DFT results

PBEsol gives NaPdTl2F6 (I4/mmm, No. 139) a DOS within ~0.4 eV of EF of 0.314 states/eV per atom. r2SCAN predicts that zinc at the aluminum position (13-fold site) in Ti6Ir7Al16 (Fm-3m, No. 225) (1 in 16) has a substitutional energy of 1.13 eV. r2SCAN gives Mn4FeRu3Ni4Ga4 (P-43m) a computed bandgap energy of 0.00 eV. HSE06 predicts that CrMn2AuN (P2, No. 3) has a maximum local spin moment of 3.893 μ_B. LDA gives the (100) surface of Cs2GeI4 (I4/mmm) (14.5 Å film) an ionization energy of 4.81 eV. DD-RSH-CAM predicts that potassium at the rubidium position (4-fold site) in Rb2PdO2 (Cmc21, No. 36) (1 in 12) has a computed widest gap in the density of states around EF of 4.999 eV and a computed HOMO-LUMO gap of 4.999 eV. rVV10 predicts that Mg2SeI2 (P-3m1, No. 164) has a computed bandgap energy of 2.29 eV. PBEsol predicts that the (110) surface of AuAg8 (I4/mmm) (18.2 Å film) has a DOS within ~0.2 eV of EF of 0.261 states/eV per atom. PBEsol gives the (110) surface of Sr2CaBN3 (P4/mmm, No. 123) (5.2 Å film) an E_surf of 0.54 J m⁻². LDA predicts that the (100) surface of RuZn3 (I4/mmm, No. 139) (3.7 Å film) has a DOS within ~0.2 eV of EF of 0.660 states/eV per atom. PBEsol gives a neutral vacancy on the nitrogen sublattice (site 5 of 5) in Hf3Zr3CN5 (Pmm2, No. 25) (24-atom cell) a DOS within ~0.4 eV of EF of 0.285 states/eV per atom. r2SCAN predicts that a (100)-oriented slab of SrMg2Ir2 (about 11 Å thick (on the ordered crystal's own axes)) has an electron work function of 3.76 eV. r²SCAN+D3(BJ) predicts that an isolated sheet of YHBrI (R3m, No. 160) (2 layers) has a computed lowest direct band-gap energy E_dir of 3.701 eV. MACE-MPA-0 (machine-learned potential) gives WRu3 (I4/mmm, No. 139) (remark: without LO-TO splitting) a maximum zone-center phonon frequency (no LO-TO splitting) of 192 cm⁻¹. LDA predicts that a neutral vacancy on the copper sublattice (site 4 of 5) in SrMgCu10 (Pmmm, No. 47) (24-atom cell) has a DOS within ~0.4 eV of EF of 0.342 states/eV per atom. optB88-vdW predicts that iridium at the cobalt position (site 1 of 3) in RhCo7 (P-6m2, No. 187) (1 in 21) has a DOS within ~0.4 eV of EF of 1.267 states/eV per atom, a spin polarization near the Fermi level of -13.09 %, a net μ_spin per cell of 32.68 μ_B and a maximum local spin moment of 1.634 μ_B.